DFT results

| formula | space group | case | theory | calculated largest gap near E_F [eV] | calculated electronic gap between occupied and empty levels [eV] |
|---|---|---|---|---|---|
| K₃InP₂ (potassium indium phosphide) | #15 | S_{P} defect, 1 out of 8 | hybrid DFT (HSE06) | 1.239 | 0.000 |
| MgGaSnN3 | Cc | - | r2SCANh | 2.404 | 2.404 |